| Crystal | Space group | System | Theory | Remark | Result |
|---|---|---|---|---|---|
| FeMnSSe | - | two-dimensional crystal, ΔL/L0 = +2.4% along the in-plane direction orthogonal to a shortest lattice vector, other dimensions clamped | PBEsol | doubtful | nearest-neighbor distance averaged over all atoms 2.247 angstrom; vertical height h between the lowest and highest atoms 2.686 angstrom; shortest S nearest-neighbour distance 2.208 angstrom; longest S–neighbour distance in the first coordination sphere 2.216 angstrom |
| HgCdTe2 | P3m1, No. 156 | -1.2% [1-100] uniaxial strain | PBE | - | cell volume per atom 36.5 Å³ per atom |
| GaAl2P3 | P3m1 | - | PET-OMat-S+D3(BJ) (machine-learned potential) | - | cell volume per atom 20.2 Å³ per atom |
| Ga5InP6 | P3m1, No. 156 | - | r2SCAN | - | heat of formation -0.46 eV atom⁻¹ |
| AgH | P63mc, No. 186 | - | MACE-MPA-0+D3(BJ) (machine-learned potential) | - | elastic constant C44 26.09 GPa; Poisson's ratio (Voigt–Reuss–Hill average) 0.376; longitudinal sound velocity vl (polycrystalline) 4.036 km/s; polycrystalline shear wave velocity 1.799 km/s; elastic Debye temperature θD 272.1 K |
| double perovskite InAgCs2F6 | Fm-3m, No. 225 | +3% [001] uniaxial strain | PBEsol | - | E_strain 1.898 meV per atom; uniaxial stress (+ tensile, − compressive) 0.985 GPa |
| W3NbS4Te4 | P3m1 | +1.2% biaxial strain in the (0001) plane | PBE+D3(BJ) | doubtful | D(E) averaged from about 0.4 eV below to about 0.4 eV above EF 0.250 states/eV per atom |
| MoTaSeTe3 | P-3m1, No. 164 | - | LDA (VWN) | doubtful | D(E) averaged from about 0.4 eV below to about 0.4 eV above EF 0.462 states/eV per atom |
| PdPtSbSn | P3m1, No. 156 | - | PBEsol | - | density ρ 11.20 g/cm³; nearest-neighbor distance averaged over all atoms 2.735 angstrom; unit-cell parameter a 4.108 angstrom; unit-cell edge length c 5.499 angstrom; ⟨d⟩ from the Sn site to its 6 NNs 2.743 angstrom |
| Cr2WN3 | P-6m2, No. 187 | - | PET-OMat-S (machine-learned potential) | - | incompressibility 224 GPa |
| ScN | P63/mmc, No. 194 | - | optB88-vdW | - | harmonic mean of the directional hole effective masses 0.347 m0 |
| TaW2S5Se | - | two-dimensional crystal | r²SCAN+rVV10 | - | D(E) averaged from about 0.2 eV below to about 0.2 eV above EF 0.306 states/eV per atom |
| LuYO3 | I4/mcm, No. 140 | - | SevenNet-0 (machine-learned potential) | - | cell volume per atom 13.9 Å³ per atom |
| Ti2Mg3O7 | Cmc21, No. 36 | biaxially strained by +2.4% in the (001) plane, cell otherwise fixed | PBEsol | - | harmonic mean of the directional hole effective masses 1.128 m0; E_strain 12.19 meV per atom; mean in-plane stress σ∥ (positive = tensile) 8.120 GPa |
| Al2BiLuO6 | P4/mmm, No. 123 | at 2.5 GPa | SCAN | - | calculated band gap 3.09 eV |
| AlGaBN3 | P3m1, No. 156 | at 3 GPa | r2SCAN | - | relative volume change -1.259 % |